DFT results

Formula; System; Functional; Shortest C(adsorbate)-Ru(surface) bond length [angstrom]
PhNH2 on bare Ru(10-10); coverage 1.09 per nm², intact; vdW-DF2; 2.31